| formula | space group | theory | average electron effective mass [m0] |
|---|---|---|---|
| Np2CaSrO8 | P2/c, #13 | r2SCAN | 9.60 |
| V2YBa2F11 | P32, #145 | r2SCAN+U | 0.73 |